Simulation summary

r²SCAN+rVV10 predicts that ordered In0.5Ga0.5Se0.75Te0.25 in Cm has an energy of formation of -0.6 eV/atom.